DFT results

* HfZrRh2Sb2 in R3m: PBEsol lowest optical phonon at the zone centre (negative if imaginary) 97.94 cm⁻¹, mean electronic relative permittivity 15.97, long-wavelength refractive index (mean over directions) 3.997
* ZnCN2 in R-3m: LAK electron effective mass 0.65 electron masses